* Ag₄Al₇ (P1), Li_Ag (site 2 of 4), 1-in-12 replacement: HSE D(E) averaged from about 0.4 eV below to about 0.4 eV above EF 0.257 states/eV per atom
* α-Mg₂C₃, Fe_Mg, 1-in-16 replacement: PBEsol+DMFT maximum PM-phase persistent d-shell moment 3.711 μB, maximum equal-time d-shell moment 3.771 μB
* Tl4SSe (C2/m), (010) surface, 6.5 Å film: r²SCAN E_vac − E_VBM 4.2 eV
* KLaIn₂Cl₆ (R3), neutral Hᵢ, cell size N_atoms = 30: SOGGA11 net magnetic moment of the simulation cell (spin only) 0.999 μB, maximum local spin moment 0.413 μB
* Pd₅Au₂Zn₂(010) surface (C2/m), t_film = 6.0 Å: HISS work function φ 4.8 eV
* Sc₂TiZn₆(10-10) surface (P6/mmm), t_film = 12.8 Å: r²SCAN work function φ 4.3 eV
* ScZr₃Cu₄(110) surface (P4/mmm), t_film = 6.8 Å: HSE D(E) averaged from about 0.2 eV below to about 0.2 eV above EF 0.733 states/eV per atom
* La₂Pt₄PdGa₃ (C222): r²SCAN D(E) averaged from about 0.4 eV below to about 0.4 eV above EF 0.462 states/eV per atom
* Ba₂PdAu₆Si(11-20) surface (R-3m), t_film = 9.9 Å: BEEF-vdW (remark: doubtful: it includes the strain energy of another functional's geometry) surface formation energy 0.6 J m⁻²
* CoCuIn₂ (P4/mmm), neutral v_Co, 32-atom supercell, referenced to the pure elements: r2SCAN+rVV10 (remark: doubtful: it includes the strain energy of another functional's geometry) ΔEf -0.5 eV
* Th₂S₂SeH₂ (R-3m), two-dimensional crystal, number of layers: 2: HSEsol calculated Eg^dir 3.688 eV, hole effective mass mh* harmonically averaged over directions 1.075 mₑ
* HfO2 (Pmn21), (100) surface, 5.1 Å film: HSE calculated energy gap 4.1 eV [lab value: bulk HfO2 (monoclinic, P21/c): band gap 6.0 eV (approximate)]
* AuSn₂ (C2/c): TM D(E) averaged from about 0.4 eV below to about 0.4 eV above EF 0.435 states/eV per atom
* MoCo₂Ni(100) surface (I-4m2), t_film = 7.1 Å: GGA-PBEsol work function φ 4.8 eV
* Mn₂Co₄SiGe (P4/mmm): BEEF-vdW net spin moment 1.2 μB/atom
* Y5Sc4In4 (P-1), Hf substituting for Sc, 1 in 8: PET-OMAD-S (machine-learned potential) substitutional energy 0.4 eV
* Ag₂HgGeS₄ (I-42m), Se_S, 1-in-16 replacement: r²SCAN a 5.648 Å, lattice parameter c 11.71 Å, mean distance between the dopant and its 4 nearest neighbours 2.594 Å, lattice volume change on a per-atom basis 0.790 %
* Ti₅Si(100) surface (Cmmm), t_film = 5.9 Å: vdW-DF-cx D(E) averaged from about 0.2 eV below to about 0.2 eV above EF 1.232 states/eV per atom
* Mo₃ReS₅Se₃ (Cm), neutral v_S (site 5 of 5), cell size N_atoms = 24: r²SCAN D(E) averaged from about 0.4 eV below to about 0.4 eV above EF 0.358 states/eV per atom
* MgPd₃O₆ (Cmmm), Au_Pd (6-fold site), 1-in-12 replacement: HSE calculated energy of the lowest unoccupied state relative to the highest occupied state 0.952 eV, net magnetic moment of the simulation cell (spin only) 1 μB, maximum local spin moment 0.360 μB
* Ag₃PSe₄(100) surface (Pmn2₁), t_film = 7.8 Å: HSE12 calculated energy gap 2.7 eV
* NiAgCu₄(10-10) surface (P-3m1), t_film = 9.0 Å: vdW-DF-C09 (remark: doubtful: it includes the strain energy of another functional's geometry) surface formation energy 2.0 J m⁻²
* HfZrS2Se2 (C2/m), sheet, 5 layers: optB88-vdW hole effective mass mh* harmonically averaged over directions 0.219 mₑ
* Nb2Mo3 (P4/mmm), neutral Mo vacancy (site 4 of 4), 40-atom cell, Mo-rich: BEEF-vdW (remark: doubtful: it includes the strain energy of another functional's geometry) ΔEf 3.1 eV
* Mg₂GeO₄ (P-3m1): GGA-PBEsol hole effective mass mh* harmonically averaged over directions 5.397 mₑ, G_Hill 62.77 GPa, polycrystalline Young's modulus (Hill) 158.9 GPa, stiffness matrix element C11 170.5 GPa, stiffness matrix element C12 71.90 GPa, stiffness matrix element C13 60.54 GPa [lab value: Mg2GeO4 (spinel, Fd-3m): shear modulus 110 GPa (single crystal, 298 K)]
* HoCd₂ (P6/mmm): GGA-PBEsol maximum local spin moment 3.589 μB
* Zn₂GeO₄ (I-42d): r²SCAN enthalpy of formation -1.8 eV per atom
* WMoS₂SeTe (P3m1), neutral v_Mo (next to 6 Te), cell size N_atoms = 36: rVV10 calculated energy of the lowest unoccupied state relative to the highest occupied state 0.000 eV
* Ti₂BrI₅ (Amm2), Se_I (site 2 of 3), 1-in-20 replacement: TM (remark: doubtful: it includes the strain energy of another functional's geometry) substitutional energy -0.5 eV
* GeSe, Al_Ge in a sheet, 6.25% Al substitution: r²SCAN net magnetic moment of the simulation cell (spin only) 1 μB, maximum local spin moment 0.255 μB
* Zr2Pt2Ga (C2/c), (010) surface, 5.6 Å film: HSE12 work function φ 3.8 eV
* Mg₂CdZnO₄ (Pm), Ag_Cd (site 1 of 2), 1-in-4 replacement: GGA-PBEsol calculated max. energy gap near EF 0.639 eV, calculated energy of the lowest unoccupied state relative to the highest occupied state 0.000 eV